We ran optB88-vdW//rev-vdW-DF2 on ScCl (R-3m) (remark: open d shells are described poorly without a U; only collinear orders in a small cell were searched) and found that its net magnetic moment per formula unit is 0.74 μB and its largest atomic moment is 0.68 μB.